Ga4Se3S (P21/m); r2SCAN+rVV10; magnetic moment per atom: 0.0 μB/atom
tetragonal Rh2KP2 (No. 139); DFT (r2SCAN); magnetic moment per atom: 0.0 μB/atom